| Formula | Symmetry | Case | Method | VBM depth below vacuum [eV] |
|---|---|---|---|---|
| ordered In<sub>0.2</sub>Al<sub>0.8</sub>Sb(010) slab | #44 | outermost layer AlSb, subsurface AlSb, AlSb and InSb, from the bulk band edges | HSE | 5.08 |
| Mg<sub>3</sub>MnO<sub>8</sub>B<sub>2</sub>(100) slab | #12 | outermost layer O, subsurface Mg, O and B, from the bulk band edges | HSE | 7.62 |
| CoV<sub>2</sub>O<sub>10</sub>P<sub>2</sub>(010) slab | #14 | outermost layer P, subsurface CoO<sub>4</sub>, from the bulk band edges | r²SCAN+U | 6.39 |
| AgBaTeF(100) slab | #129 | outermost layer AgBaTeF, subsurface AgBaTeF, from the bulk band edges | HSE | 4.15 |